DFT results

compound, space group, theory, average electron effective mass [m_e]
half-Heusler LiMgBi, -, r²SCAN+rVV10, 0.09
RbLiSnO2, C2/m, r²SCAN+rVV10, 0.95